[BEEF-vdW on rev-vdW-DF2 geometries] clean Cu(111) single-crystal surface, ordered monolayer of the thiol C11H22S (R-SH → RS* + ½ H2, R = undec-10-enyl) (remark: not checked against measurements; without the metal adatoms that real thiolates bind; a small difference, which magnifies errors): energy change per molecule added on taking the packing density from 3.64 to 4.55 per nm² (negative if energy is released) = -1.9 eV, energy change per molecule added on taking the packing density from 4.55 to 5.21 per nm² (negative if energy is released) = 0.0 eV
[RPBE//rev-vdW-DF2] reaction Ir(C2H4)2Cp(g) + 9 HCOOH(g) → Ir(s) + 18 CO(g) + 31/2 H2(g) (remark: this method missed its lab check, putting depositions too far uphill): reaction energy (electronic) = 18.02 eV, Gibbs free energy change at 200 °C for gaseous reactants and products each at 1 bar = -1.35 eV, Gibbs free energy change at 300 °C for gaseous reactants and products each at 1 bar = -4.57 eV, Gibbs free energy change at 400 °C for gaseous reactants and products each at 1 bar = -7.81 eV
[r²SCAN+rVV10] fluorine-modified amorphous Al2O3 (bare starting surface, 0.9 substitutions/nm², each replacing one O with 2 F), reaction O(surface) + 2 HF(g) → 2 F(surface) + H2O(g), 1.11 nm² supercell (remark: not checked against measurements; a rebuilt layer, which a real surface needn't reach; one patch of a glass that a learned potential made; the slab may be too thin): mean differential reaction energy over the range from zero to this coverage = -3.25 eV
[r²SCAN-D4/SMD//B3LYP-D4] HF2⁻ attack on a GeCl2(OH)-OGeH3 cluster representing GeO2 with Ge–O bond rupture in aqueous medium, 3 added explicit waters, c(etchant) = 1 mol/L, associative path instead of the lowest path located (remark: this method missed its lab check): overall free-energy barrier ΔG‡ (25 °C, largest climb from the reactants or any earlier minimum) = 30.7 kJ/mol
[a mean-field microkinetic model on optB88-vdW//rev-vdW-DF2 (worse than guessing on published processes)] Ru thermal ALD process RuCp2/HCOOH on Ru(10-15), doses: 10 Pa for 2 s then 100 Pa for 10 s, with 5 s purges (remark: this model missed its lab check; every site acts as a step edge in the model; the precursor already loosens a ligand as it lands; the model has no sink for the precursor's carbon, so any that stays limits growth; no sign that the precursor is stable): ALD window upper limit (scan range 50–400 °C) = 400 °C
[HSE06-D3(BJ)//r²SCAN+rVV10] amorphous SiO2 with 4.1 OH per nm², reaction O-H* + Si(nPr)Cl3 → O-Si(nPr)Cl2* + HCl (Si(nPr)Cl3 = trichloro(propyl)silane), 1.45 nm² cell (remark: not checked against measurements; one patch of a glass that a learned potential made; the slab has a lower form): reaction energy before product desorption, relative to the separated reactants = -1.06 eV, energy of the separated products relative to the separated reactants = -0.58 eV, energy of the separated products relative to the separated reactants, with surface annealing = -0.76 eV, product desorption energy = 0.49 eV
[a collision-limit estimate on ωB97M(2)//PBE0-D3(BJ)] gas-phase reaction ZnCl2(NHMe2) → ZnCl2 + HNMe2 (remark: not checked against measurements): log10 of an upper bound on the high-pressure rate constant in s⁻¹ at 200 °C = 5.5, log10 of an upper bound on the high-pressure rate constant in s⁻¹ at 300 °C = 7.5, log10 of an upper bound on the high-pressure rate constant in s⁻¹ at 400 °C = 8.9
[r2SCAN meta-GGA] H_i point defect near the interface of a-HfO2 on a-In3GaZn2O8, 3.6 Å inside a-In3GaZn2O8 from interface 2, coordinated by 1 O (q = +1) or by 1 Ga and 1 In (q = -1) (remark: one site in one model; one charge is only metastable; its depth differs with its charge; the same calculation in HSE06 missed its lab check): trap energy E_T − E_V for the +1/-1 transition, with respect to the a-In3GaZn2O8 valence band = 2.39 eV
[transition-state theory on CCSD(T)//PBE0-D3(BJ)] gas-phase reaction TaF5 + SiH4 → TaHF4 + SiH3F (remark: not checked against measurements): log10 of the effective first-order rate constant in s⁻¹ for 100 Pa of coreactant at 200 °C = -5.2, log10 of the effective first-order rate constant in s⁻¹ for 100 Pa of coreactant at 300 °C = -3.7, log10 of the effective first-order rate constant in s⁻¹ for 100 Pa of coreactant at 400 °C = -2.7
[r²SCAN+rVV10] initially unpassivated nickel (111) surface with hydrogen adsorbed to an areal density of 1.6 atoms/nm², 0.62 nm² supercell: n_bb,broken per simulation cell = 0.0
[DFT (PBEsol)] hexagonal La2O3 in P-3m1, Fe migration by the vacancy mechanism, path: the lowest for long-range travel within one plane, on La's site, paired with a vacancy of La, charge -3 (remark: not checked against measurements): activation barrier for hopping = 1.53 eV
[HSE06 ΔSCF on r²SCAN+rVV10 geometries] hydroxylated monoclinic ZrO2(-111), with 4.5 bridging OH per nm², C atom (in C7H12HfNO; bonded to H, 2 C and Hf; one of 5 alike) of the adsorbed product of the step O-Hf(C5H5)(NMe2)2* + H2O → O-Hf(C5H5)(NMe2)(OH)* + HNMe2 (earlier: HfCp(NMe2)3 binds at O-H and loses NMe2 as HNMe2), coverage 0.75 per nm² (remark: not checked against measurements; the product may have lower forms): C 1s CLS (zero at C attached to H, 2 C and Hf in gas-phase Hf(C5H5)(NMe2)3) = -0.37 eV
[HSE06 on r²SCAN geometries] amorphous In-Ga-Zn oxide (In:Ga:Zn = 4:2:3), In atom (bonded to 6 O; 2.77 Å from the defect) (the higher in coupling of 2 such) at interstitial H (charge -1; as a hydroxyl; nearest metals Zn at 2.4 Å, Zn at 2.6 Å, Ga at 2.7 Å, In at 2.8 Å and In at 2.8 Å) (remark: such values missed their lab check, which had only other elements; a learned potential made the glass; metals trap two of the electrons, and in HSE06 such forms are almost never as stable as charge +1): indium-115 quadrupolar coupling C_Q = 131 MHz
[r²SCAN+rVV10] 5-layer stack of WSe2 in AbA BcB CbC AcA CaC stacking, site letters run upward through the stack, cations lowercase and anions uppercase (remark: not checked against measurements): mean electrostatic potential at the atomic positions in layer 2 referenced to that in layer 1 (bottom layer counted first) = -39.4 mV, Δn_e transferred upwards from layer 1 to layer 2 = 1.33 ×10¹² cm⁻², mean electrostatic potential at the atomic positions in layer 3 referenced to that in layer 2 (bottom layer counted first) = 0.2 mV, Δn_e transferred upwards from layer 2 to layer 3 = 0.00 ×10¹² cm⁻², mean electrostatic potential at the atomic positions in layer 4 referenced to that in layer 3 (bottom layer counted first) = 47.1 mV, Δn_e transferred upwards from layer 3 to layer 4 = -1.44 ×10¹² cm⁻²
[r2SCAN meta-GGA] In-Ga-Zn oxide (amorphous, 2:2:1 metal atomic ratio), O atom (bonded to 1 In, 1 Ga and 1 Zn at 1.82 to 2.20 Å), non-defective cell, melt-quench realization 1 (remark: such values missed their lab check; a learned potential made the glass): ¹⁷O NMR quadrupolar coupling parameter C_Q = -3.52 MHz, quadrupole asymmetry parameter η = 0.43
[r²SCAN+rVV10] t-phase HfO2 (P42/nmc) with 3.12% Co (cation-site basis) and 1.56% compensating O vacancies (O-site basis), no applied stress, one SQS realization with cell contents Hf31CoO63: effective coordination number of Co = 4.2, average first-shell bond length of Co = 2.043 Å, effective coordination number of Hf = 6.6, average first-shell bond length of Hf = 2.132 Å, effective coordination number of O = 3.3, average first-shell bond length of O = 2.131 Å
[LAK on r²SCAN geometries] amorphous InGaZnO4, O atom (bonded to 1 In, 1 Ga and 2 Zn; 3.09 Å from the defect) at interstitial H (charge -1; as H on metal; nearest metals Zn at 1.6 Å, Zn at 1.8 Å, Ga at 2.6 Å, Zn at 2.7 Å and In at 3.2 Å) (remark: such values missed their lab check; a learned potential made the glass; usually not the lowest form at this charge; the sign means little, as η is near 1): ¹⁷O NMR quadrupolar coupling parameter C_Q = -1.88 MHz
[r²SCAN-D4//ωB97X-D3(BJ)] gaseous GaCl2(OSiH3), name: dichloro(siloxo)gallium (remark: not checked against measurements): vertical ionization potential = 10.65 eV, first adiabatic ionization energy = 10.02 eV, EA_vert = 0.49 eV, EA_adiab = 1.92 eV, VDE (anion) = 3.28 eV
[LAK on r²SCAN geometries] In-Ga-Zn oxide (amorphous, 1:1:2 metal atomic ratio), O atom (bonded to 1 In and 3 Zn; 3.43 Å from the defect) at interstitial H (charge -1; as a hydroxyl; nearest metals Ga at 2.3 Å, Zn at 2.4 Å, Zn at 2.5 Å, Zn at 2.5 Å and In at 3.1 Å) (remark: such values missed their lab check; a learned potential made the glass; it may ionize in a larger cell; metals trap two of the electrons, and in HSE06 such forms are almost never as stable as charge +1): ¹⁷O NMR quadrupolar coupling parameter C_Q = -1.88 MHz
[RPBE on r²SCAN geometries] tantalum mononitride in P-6m2, vacancy-mediated migration of molybdenum, on the Ta sublattice, in a pair with one Ta vacancy (remark: not checked against measurements; activation energies built on it missed their lab check): migration energy in the (001) plane = 3.39 eV, upper limit on the migration energy for diffusion in all three dimensions = 3.65 eV, maximum saddle-point energy of the dopant-moving jumps, with the lowest dopant–vacancy pair as zero = 3.39 eV
[HSE06 ΔSCF on r²SCAN geometries] beta-silicon nitride, Zr_Si defect, charge 0, atom: N with 3 Si at 1.76 to 1.77 Å and 1 Zr at 2.83 Å, 2.8 Å from the defect (remark: such values missed their lab check): N 1s XPS chemical shift vs. the equivalent site in the defect-free crystal = 0.43 eV, N 1s binding energy minus its site-averaged value in the defect-free lattice = 0.53 eV
[TASK on r²SCAN geometries] SiGe (F-43m) at a substitutional C doping level of 7.3×10²⁰ cm⁻³ (Si-site dopant fraction x = 3.12%), ordered alloy, periodically repeated neutral dopants, lattice constants fixed at the undoped r2SCAN values, no SOC (remark: not checked against measurements): number of free carriers per dopant atom in the host bands = 0.00
[ωB97M-V/C-PCM//B3LYP-D4] aqueous cleavage of the Si-O bond of Si(OH)-O at a corner of the prism Si6O9, on the edge between its two triangles, whose other corners bear H (a cluster model of SiO2) by HF, with 3 extra explicit water molecules and 1 M etchant, via an associative route (remark: this method missed its lab check): G(product complex) − G(separated reactants) at 25 °C = 12.7 kJ/mol
[ωB97M-V//ωB97X-D3(BJ)] gas-phase dissociation AlMe2(vinyl)⁺ → AlMe2 + C2H3⁺ (remark: not checked against measurements): energy change on dissociation at 0 K = 3.63 eV